First-principles data

compound & theory & remark & formation energy when neutral (from diamond-structure Si and bcc Mo) [eV] \\
\hline
Si on Mo's site in free-standing monolayer 2H-MoTe2 & rev-vdW-DF2 & not checked against measurements & 2.85 \\